compound, space group, case, functional, result
rhombohedral Zr2GaC, R-3m, -, HSE06, N(E) within ~0.2 eV of E_F 0.270 states/eV per atom; average band velocity magnitude at E_F 6.361 10⁵ m/s
1T-SiTe2, P-3m1, using the AsTe2 cell parameters, HSEsol+SOC, N(E) within ~0.2 eV of E_F 0.489 states/eV per atom
monoclinic ordered Si1.5Sn0.5C, Cm, -, PET-MAD-S 1.6 (machine-learned potential), volume per atom 15.7 Å3/atom
tetragonal SrAgZnSi2, I-4m2, -, SevenNet-l3i5 (machine-learned potential), polycrystalline shear modulus in the Voigt-Reuss-Hill approximation 25.66 GPa; Young's modulus E in the Hill approximation 68.07 GPa; elastic constant C11 95.88 GPa; elastic constant C12 35.48 GPa; elastic constant C13 55.28 GPa; elastic constant C33 114.4 GPa
cubic Sr2LuBiO6, Fm-3m, -, OFR2, computed E_g 1.94 eV
rhombohedral CaMgSe2, R3m, -, PET-MAD-S 1.6 (machine-learned potential), lowest ω_opt(Γ) (< 0 if imaginary) 105.1 cm-1
NaAu3TiTe4, P-43m, -, r2SCAN, formation energy per atom -0.48 eV atom⁻¹
rhombohedral LaHfN2, R-3m, -, LDA, formation energy per atom -1.98 eV atom⁻¹